Computed values

[DFT (PBEsol)] chalcopyrite GaAs0.5P0.5 (I-42d): mean atomic volume = 21 Å^3/atom